{"formula": "a-SiO₂ with an OH site density of 4.1 sites/nm²", "case": "reaction O-H* + Hf(NMe2)4 → O-Hf(NMe2)3* + HNMe2 (Hf(NMe2)4 = tetrakis(dimethylamido)hafnium) at a full inhibitor layer of (dimethylamino)dimethyl(octyl)silane (bound by SiMe2(nOct)(NMe2) + H* → SiC10H23* + C2H7N; 2.8 per nm²), less one molecule per cell,, supercell area of 1.45 nm²", "xc": "optB88-vdW//r2SCAN+rVV10", "remark": "not checked against measurements; one patch of a glass that a learned potential made; the reference layer relaxed to a lower form; the slab has a lower form", "apparent barrier (transition state vs. separated reactants) [eV]": -0.49, "activation barrier from the adsorbed state [eV]": 0.66, "final-state energy with products adsorbed, relative to reactants at infinite separation [eV]": -1.57, "reaction energy from the separated reactants to the separated products [eV]": -1.03}
{"formula": "bare W(110)", "case": "reaction SiH2(NEt2)2 → SiH2(NEt2)* + NEt2* (SiH2(NEt2)2 = bis(diethylamino)silane) at a full inhibitor layer of butanethiol (bound by BuSH → C4H9S* + ½ H2; 6.1 per nm²), 1.48 nm² cell", "xc": "optB88-vdW//r2SCAN+rVV10", "remark": "not checked against measurements; from a constrained structure, not a true saddle; the inhibitors move aside, over an unknown barrier", "apparent barrier (transition state vs. separated reactants) [eV]": 8.87, "activation barrier from the adsorbed state [eV]": 9.53, "transition-state destabilization by the inhibitor (positive if raised), inhibited minus uninhibited surface at their respective best sites [eV]": 11.89}
{"formula": "clean Cu(111) surface", "case": "reaction [C2H3O2]* + Ru(chd)(CO)3 → [C2H3O2]Ru(chd)(CO)2* + CO (Ru(chd)(CO)3 = tricarbonyl(1,3-cyclohexadiene)ruthenium) at a full inhibitor layer of acetic acid (bound by AcOH → C2H3O2* + ½ H2; 6.7 per nm²), supercell area of 1.48 nm²", "xc": "rev-vdW-DF2//r2SCAN+rVV10", "remark": "not checked against measurements; an unconfirmed saddle", "apparent barrier (transition state vs. separated reactants) [eV]": 1.80, "activation barrier from the adsorbed state [eV]": 2.13}
{"formula": "bare Ru(0001)", "case": "reaction Hf(MeCp)2Me2 → HfC7H10* + C6H7* + CH3* (in which further bonds part too; Hf(MeCp)2Me2 = dimethylbis(methylcyclopentadienyl)hafnium), 1.57 nm² cell", "xc": "r2SCAN+rVV10", "remark": "this method missed its lab check on barriers; a higher saddle may lie on the way; a lower path may exist; other bonds change too; the saddle may be that of another motion", "apparent barrier (transition state vs. separated reactants) [eV]": -2.93}
{"formula": "hydroxylated (-111) surface of monoclinic HfO₂ with terminal and bridging OH coverages of 2.3 and 2.3 nm⁻², respectively", "case": "reaction O-[C3H9Si]* + Ru(EtCp)2 → O-Ru(EtCp)* + [C3H9Si]EtCp (Ru(EtCp)2 = bis(ethylcyclopentadienyl)ruthenium) at a full inhibitor layer of (dimethylamino)trimethylsilane (bound by SiMe3(NMe2) + H* → SiC3H9* + C2H7N; 3.1 per nm²), less one molecule per cell,, supercell area of 1.31 nm²", "xc": "ωB97M-V//r2SCAN+rVV10", "remark": "not checked against measurements; from a constrained structure, not a true saddle; the reference layer relaxed to a lower form", "apparent barrier (transition state vs. separated reactants) [eV]": 4.05, "activation barrier from the adsorbed state [eV]": 4.96}
{"formula": "bare TiN(100)", "case": "reaction Mo(CO)6 → Mo(CO)5* + CO* at a full inhibitor layer of iodoethane (bound by EtI → C2H5* + I*; 1.7 per nm²), less one molecule per cell,, 1.78 nm² cell", "xc": "rev-vdW-DF2//r2SCAN+rVV10", "remark": "not checked against measurements; from a constrained structure, not a true saddle; its electronic state is in doubt", "apparent barrier (transition state vs. separated reactants) [eV]": -0.46, "activation barrier from the adsorbed state [eV]": 0.51, "transition-state destabilization by the inhibitor (positive if raised), inhibited minus uninhibited surface at their respective best sites [eV]": 0.11}